First-principles data

With PET-OMAD-S+D3(BJ) (machine-learned potential), we obtain for KCaCO3F(11-20) surface [P-6m2] (10.3-Å-thick slab) a surface energy of 0.7 J/m2.
Calculations on the (001) face of manganese nickel germanide MnNi2Ge2 [Cmcm] (4.8-Å-thick slab) with DFT (LDA) (remark: doubtful) yield a surface energy of 1.1 J/m2.
With SevenNet-0+D3(BJ) (machine-learned potential), we obtain for ordered Cd0.5Zn0.5Se0.5Te0.5(11-20) surface [R3m] (4.4-Å-thick slab) a surface energy of 0.4 J/m2.
Calculations on GeSi3C3Sn(11-20) surface [R3m] (8.4-Å-thick slab) with SevenNet-0 (machine-learned potential) yield a surface energy of 0.7 J/m2.
With PET-MAD-S 1.6 (machine-learned potential), we obtain for the (11-20) surface of RhPt [R-3m] (6.8 Å film) a surface energy of 2.3 J/m2.
Calculations on the (11-20) face of potassium niobium sulfide KNbS2 [P6_3/mmc] (8.5-Å-thick slab) with DFT (PBE) (remark: doubtful: it includes the strain energy of another functional's geometry) yield a surface energy of 1.0 J/m2.
With MS2, we obtain for the (110) surface of zinc-blende GaN [F-43m] (11.1 Å film) (remark: doubtful: it includes the strain energy of another functional's geometry) a surface energy of 2.1 J/m2.
With DFT (PBEsol), we obtain for PbSiGe2(11-20) surface [P3m1] (4.2-Å-thick slab) a surface energy of 0.6 J/m2.
With PET-OMAD-S (machine-learned potential), we obtain for α-lithium aluminate(11-20) surface (11.2-Å-thick slab) a surface energy of 2.2 J/m2.
Calculations on the (110) face of Ni-Ag compound NiAg [Pm-3m] (4.2-Å-thick slab) with MACE-MPA-0 (machine-learned potential) yield a surface energy of 0.9 J/m2.
With EAM (force field), we obtain for hcp ruthenium(10-10) surface [P6_3/mmc] (11.8-Å-thick slab) a surface energy of 2.9 J/m2.
With WC, we obtain for rhombohedral antimony(0001) surface [R-3m] (18.4-Å-thick slab) (remark: doubtful: it includes the strain energy of another functional's geometry) a surface energy of 0.3 J/m2.
Calculations on ordered SnSi1.5Ge1.5C(11-20) surface [R3m] (5.6-Å-thick slab) with DFT (LDA) (remark: doubtful: it includes the strain energy of another functional's geometry) yield a surface energy of 0.8 J/m2.
Calculations on GeSiC(11-20) surface [P3m1] (8.3-Å-thick slab) with PET-OMAD-S (machine-learned potential) yield a surface energy of 1.0 J/m2.
With SevenNet-0 (machine-learned potential), we obtain for the (11-20) surface of TaPbSe2 [P-6m2] (7.0 Å film) a surface energy of 0.5 J/m2.
With DFT (PBE), we obtain for ordered CdS0.2Te0.8(11-20) surface [R3m] (4.6-Å-thick slab) a surface energy of 0.2 J/m2.
Calculations on the (001) surface of TiIrSi2 [P21/m] (18.1 Å film) with DFT (LDA) (remark: doubtful: it includes the strain energy of another functional's geometry) yield a surface energy of 2.2 J/m2.
Calculations on the (100) face of titanium tantalum sulfide TiTaS2 [Imm2] (9.8-Å-thick slab) with DFT (PBE) yield a surface energy of 1.5 J/m2.
With DFT (PBE), we obtain for the (11-20) face of LuAP (LuAlO3) [R3c] (10.5-Å-thick slab) a surface energy of 1.3 J/m2.
Calculations on ordered Sn0.5Si0.5O2(100) surface [I-4] (5.3-Å-thick slab) with DFT (r2SCAN) yield a surface energy of 0.7 J/m2.
With DFT (LDA), we obtain for the (110) surface of KHg2 [Imma] (10.8 Å film) (remark: doubtful: it includes the strain energy of another functional's geometry) a surface energy of 0.4 J/m2.
Calculations on the (10-11) face of nickel molybdenum silicide Ni6MoSi6 [P6/mmm] (3.7-Å-thick slab) with DFT (PBE) yield a surface energy of 1.7 J/m2.
Calculations on the (001) face of nickel telluride Ni3Te2 [P2_1/m] (15.2-Å-thick slab) with WC (remark: doubtful: it includes the strain energy of another functional's geometry) yield a surface energy of 0.9 J/m2.
Calculations on the (10-10) surface of Pd3CuSn4 [P-3m1] (3.6 Å film) with MACE-MPA-0 (machine-learned potential) yield a surface energy of 0.7 J/m2.
With DFT (LDA), we obtain for the (0001) surface of ReFe3 [P63/mmc] (10.0 Å film) (remark: doubtful: it includes the strain energy of another functional's geometry) a surface energy of 3.8 J/m2.
With EAM (force field), we obtain for the (0001) face of magnesium (Mg) [R-3m] (5.2-Å-thick slab) a surface energy of 0.4 J/m2. When Mg (P63/mmc) is measured, the mean surface energy is 0.79 J/m².
With PET-OMat-S (machine-learned potential), we obtain for the (010) face of Co-Pt-Ni compound CoPtNi [Imm2] (3.6-Å-thick slab) a surface energy of 2.2 J/m2.
Calculations on CsCNO(100) surface [Pnma] (11.7-Å-thick slab) with MACE-MPA-0 (machine-learned potential) yield a surface energy of 0.2 J/m2.
Calculations on B27 titanium monosilicide(100) surface (12.9-Å-thick slab) with DFT (PBEsol) yield a surface energy of 2.6 J/m2.
With DFT (PBE), we obtain for matlockite-type barium hydride chloride(100) surface (4.4-Å-thick slab) a surface energy of 0.3 J/m2.
Calculations on the (110) face of Pt-Cu compound PtCu3 [Pmmm] (8.7-Å-thick slab) with SevenNet-l3i5 (machine-learned potential) yield a surface energy of 1.4 J/m2.
Calculations on CuPt-ordered InAs0.5Sb0.5(11-20) surface (11.1-Å-thick slab) with DFT (PBE) yield a surface energy of 0.4 J/m2.